First-principles data

Crystal & Space group & System & Theory & Remark & Result \\
\hline
ZnInGaO$_4$ & R3m & Zn-site Sc ($\mathrm{Sc_{Zn}}$), ordered model, charge +1, no free-carrier scattering, 1e20 defects/cm³ & r2SCAN + T-matrix and Boltzmann transport & this method missed its lab check on dopants that give free carriers; the defect's scattering is probably a little low; the real, disordered material conducts heat much less well & mean phonon-defect scattering rate from the force-constant change alone (0.5 THz) 0.0027 ns⁻¹; mean phonon-defect scattering rate from the force-constant change alone (1 THz) 0.032 ns⁻¹; mean phonon-defect scattering rate from the force-constant change alone (1.5 THz) 0.18 ns⁻¹; mean phonon-defect scattering rate from the force-constant change alone (2 THz) 0.72 ns⁻¹; mean phonon-defect scattering rate from the force-constant change alone (3 THz) 20 ns⁻¹; mean phonon-defect scattering rate from the force-constant change alone (4 THz) 10 ns⁻¹ \\
dried non-crystalline SiO$_2$ with strained, surface-exposed Si and free OH at an areal density of 1.4 nm⁻² & - & surface Si atom (bonded to 4 O, and to Cl of the adsorbate; 1.5 Å below the adsorbate-free surface's top heavy atom) beside intact adsorbed MoOCl4, coverage 0.69 per nm² & r2SCAN ΔSCF on r2SCAN+rVV10 geometries & its lab check passed, but had no case like this; one small patch, and a learned potential made the glass; the surface is metastable, as it has a lower form; at best metastable, as a reacted form is lower & core-level Si 2p3/2 binding energy (from the vacuum level of the adsorbate-free surface, calibrated to one measured line) 109.71 eV; core-level Si 2p3/2 binding-energy shift (relative to the substrate's own line) 0.90 eV; initial-state part of the Si 2p3/2 shift (relative to the substrate's own line) 1.36 eV; final-state (screening) part of the Si 2p3/2 shift (relative to the substrate's own line) -0.46 eV \\